Task: estimate the r2SCAN on HSE06 geometries result for the P_Si–H_i pair in beta-Si3N4 (P63/m, #176) (charge -1, spin 1/2, about C1 symmetry, nucleus: Si with 4 N at 1.73 to 1.75 Å, 2.91 Å from the atom with the most spin) (remark: this charge is never the stable one; the isotropic part lacks core polarization).
Answer: ²⁹Si isotropic hf coupling (Axx + Ayy + Azz)/3 -30.5 MHz and silicon-29 dipolar hyperfine coupling constant (A∥ − A_iso)/2 -2.10 MHz

Q: What does DFT-HSE06 give for the Si_i defect in Si (charge -1, spin 1/2, about C2v symmetry, nucleus: Si with 5 Si at 2.35 to 2.46 Å, 2.46 Å from the atom with the most spin, mean of 2 alike) (remark: probably depends on the cell's size; sensitive to the k-mesh; the isotropic part lacks core polarization)?
A: The ²⁹Si isotropic hf coupling (Axx + Ayy + Azz)/3 is 22.9 MHz and the silicon-29 dipolar hyperfine coupling constant (A∥ − A_iso)/2 is 0.66 MHz.

Task: estimate the r2SCAN on HSE06 geometries result for F on C's site next to a vacancy of C in 4H-SiC (P63mc) (4H polytype, charge 0, spin 1/2, on the quasi-cubic site of C and the quasi-cubic site of C, about C1 symmetry, nucleus: Si with 3 C at 1.83 to 1.86 Å, with the most spin) (remark: the isotropic part lacks core polarization).
Answer: ²⁹Si isotropic hf coupling (Axx + Ayy + Azz)/3 -367 MHz and silicon-29 dipolar hyperfine coupling constant (A∥ − A_iso)/2 -61.8 MHz